First-principles data

SrAlSiH (P3m1, #156), temperature: 600, doping: 20
functional: r2SCAN
ratio of the best axis's power factor to that of a mix of grains, with electrons: 1.33

Janus SnSeS (P3m1), temperature: 600, doping: 20
functional: r2SCAN
ratio of the best axis's power factor to that of a mix of grains, with electrons: 1.35

Sr2IrH5 (I4mm, #107), temperature: 600, doping: 20
functional: r2SCAN
ratio of the best axis's power factor to that of a mix of grains, with electrons: 1.26